terbium arsenide [Fm-3m], (001)-plane biaxial strain: -2.25% | SCAN | magnetization M 3.0 μB per atom
yttrium orthoaluminate [R-3], (0001)-plane biaxial strain: +1% | DFT-PBEsol | strain perpendicular to the (0001) plane -0.738 %
Sn2Ge2SSe3 [Pm] | r2SCAN+rVV10 | formation energy from the elements -0.3 eV per atom
chromium(III) borate [R-3c], ferromagnetic | MS2 | maximum local spin moment 2.851 μ_B